bare (0001) face of beta-Si₃N₄, surface N atom (bonded to 2 Si, and to Al of the adsorbate; 0.4 Å below the adsorbate-free surface's top heavy atom; one of 3 alike) beside reacted AlMe2(OiPr) (split into Al (on N), 2 × CH3 (on Si) and C3H7O (on Si)), surface coverage 0.67 nm⁻² by PBEsol ΔSCF on r²SCAN+rVV10 geometries (remark: its lab check passed, but had no case like this; the surface is metastable, as it has a lower form; other products may be lower) -> BE(N 1s) relative to E_vac of the surface prior to adsorption (single-line experimental calibration) 402.59 eV, XPS chemical shift of N 1s from the substrate component -0.22 eV
α-cristobalite SiO₂(101) slab with a surface F density of 4.9 atoms/nm², N atom (bonded to 2 C and Sn; one of 3 alike) of intact adsorbed Sn(NMe2)4, surface coverage 0.61 nm⁻² by PBEsol ΔSCF on r²SCAN+rVV10 geometries (remark: its lab check passed, but had no case like this) -> BE(N 1s) relative to E_vac of the surface prior to adsorption (single-line experimental calibration) 404.29 eV
AlN(0001) with 75% F coverage relative to the top-layer Al sites, surface N atom (bonded to Al, and to C of the adsorbate; 0.2 Å below the adsorbate-free surface's top heavy atom) beside reacted CF2 (split into C (on Al and N) and 2 × F (on Al)), surface coverage 1.00 nm⁻² by PBEsol ΔSCF on r²SCAN+rVV10 geometries (remark: its lab check passed, but had no case like this; the slab has an unscreened polarization field; the slab's own field lowers the top's lines by roughly 0.55 eV against the substrate's; other products may be lower) -> BE(N 1s) relative to E_vac of the surface prior to adsorption (single-line experimental calibration) 406.12 eV, XPS chemical shift of N 1s from the substrate component 2.65 eV
HfO₂(-111) (monoclinic, clean surface), N atom (in C6H4N3; bonded to 2 N, and to Hf of the surface) of reacted benzotriazole (split into C6H4N3 (on Hf) and H (on O)), surface coverage 0.76 nm⁻² by r²SCAN ΔSCF on r²SCAN+rVV10 geometries (remark: its lab check passed, but had no case like this; other products may be lower) -> BE(N 1s) relative to E_vac of the surface prior to adsorption (single-line experimental calibration) 405.23 eV